Calculated properties

Within r2SCAN+rVV10, SO2 adsorbed on bare monoclinic ZrO2(-111) (coverage 0.75 per nm², intact) (remark: not checked against measurements) is found to have an adsorption energy (negative if bound) of -2.38 eV. Within rev-vdW-DF2, RuCp2 adsorbed on bare Ta(110) (intact molecule, surface coverage 0.81 nm^-2) (remark: partly dissociated, with a bond stretched by over 18%) is found to have a length of the shortest adsorbate-to-surface Ru-Ta bond of 2.71 Å. Within HSE06, the carbon-phosphorus pair (C_N–P_Si) in β-trisilicon tetranitride (charge +1, spin 1/2, on the N site with 3 Si at a mean 1.73 Å, about Cs symmetry, nucleus: N with 3 Si at 1.73 Å, 2.88 Å from the atom with the most spin, mean of 2 alike) is found to have a PAW-sphere p spin population of the atom of 0.008 electrons. Within r2SCAN+rVV10, wurtzite GaN with La on 16.7% of the cation sites ((0001) film at +2% biaxial strain, one quasi-random Ga40La8N48 cell) (remark: not checked against measurements) is found to have an ε⊥(0) relative to c at fixed strain of 13.41 and a static dielectric constant parallel to c at constant strain, ε∥^S of 14.72. rhombohedral Zr₂Be₁₇ (space group R3̄m) (relaxed using the r2SCAN functional) was studied in r2SCAN with spin–orbit coupling + Boltzmann transport with a constant mean free path (remark: not checked against measurements), where its [ρ(B) − ρ(0)]/ρ(0) (orbital, B ⊥ J, mean of three axes, Bλ = 100 T nm) equals 3.3 %, its [ρ(B) − ρ(0)]/ρ(0) (orbital, B ⊥ J, mean of three axes, Bλ = 1000 T nm) equals 67 %, its three-axis-averaged longitudinal orbital magnetoresistance at Bλ = 100 T·nm equals 1.9 % and its three-axis-averaged longitudinal orbital magnetoresistance at Bλ = 1000 T·nm equals 30 %. Within r2SCAN-D4//ωB97X-D3(BJ), the gas-phase DEA pathway from GeF(OH)₃ to the fragment anion OH⁻ and its neutral counterpart GeF(OH)₂ (remark: not checked against measurements) is found to have a thermodynamic threshold (T = 0 K) of 2.60 eV. Within r2SCAN+rVV10, layered hexagonal phase of GaN with a lutetium cation fraction of 16.7%, constrained to stay flat (zero stress, one Ga₄₀Lu₈N₄₈ special quasirandom structure (SQS)) (remark: not checked against measurements) is found to have an a-axis length of 3.405 Å and a lattice constant c of 4.681 Å. Interstitial manganese (Mnᵢ) in cubic carbon (C) (space group Fd3̄m) (q = +1, n_def = 1 × 10²⁰ cm⁻³, no scattering by free carriers) was studied in PBEsol (partly with r2SCAN force constants) + T-matrix and Boltzmann transport (remark: the same calculation in r2SCAN missed its lab check on dopants that give free carriers; from a small supercell, whose images affect the defect strongly; rough, as a distortion around the defect is nearly unstable), where its lattice thermal conductivity reduction at 300 K equals 86 % and its additional thermal resistivity at 300 K equals 2.6 m K/kW. the reaction Al(hfac)(CH3)2* → Al(CH3)2* + hfac* on Al-terminated θ-CuAl2(001) (hfac: hexafluoroacetylacetonate) was studied in RPBE//rev-vdW-DF2, where its activation energy from the adsorbed reactant equals 0.80 eV and its apparent activation energy relative to the gas-phase reactant equals 0.20 eV. Within RPBE on r2SCAN geometries, Ti-for-Ta substitution in amorphous Ta₃₆Si₁₄N₅₀ (mean of the per-site values) (remark: not checked against measurements; a learned potential made the glass; only 1 site gave a value) is found to have a substitutional defect formation energy (bulk Ti and bulk Ta reservoirs) of -1.14 eV. Within PBEsol on rescaled r2SCAN geometries (VASP), Hf on Si's site at the intrinsic stacking fault on (111) in Si (space group Fd-3m) (charge 0) (remark: not checked against measurements; a lower structure may be missing) is found to have a segregation energy at the site closest to the fault plane (negative = bound) of -0.696 eV and a segregation energy at the lowest-energy site near the fault (negative = bound) of -0.711 eV. Co(CO)₄ on Al/Co-terminated CoAl(110) was studied in detailed balance with unit sticking on rev-vdW-DF2 (remark: this method missed its lab check on binding energies; some starts fell apart, so it may be short-lived), where its log10 k_des (s⁻¹) at 200 °C equals -22.2, its log10 k_des (s⁻¹) at 300 °C equals -15.1 and its log10 k_des (s⁻¹) at 400 °C equals -10.2.